hexagonal GaO3Y (space group P6_3cm, #185), antimony incorporated on the gallium sublattice, substitution level 1/6 by HSE06 hybrid DFT => length of lattice vector a 6.131 Å, c 11.73 Å, doped-site bond distance d_avg, averaged over the 5 nearest neighbours 2.218 Å, relative change in volume per atom 3.628 %